According to PET-OMat-S (machine-learned potential), Mo8NbTa2 [C2/m] has a bulk modulus of 233 GPa.

According to MACE-MPA-0 (machine-learned potential), BiSc3SbTe [C2] has a bulk modulus of 61 GPa.

According to DFT (PBEsol), Ir2InYO7 [Imma] has a bulk modulus of 212 GPa.

According to PET-OMat-S (machine-learned potential), Ni3AuSb8 [R-3] has a bulk modulus of 84 GPa.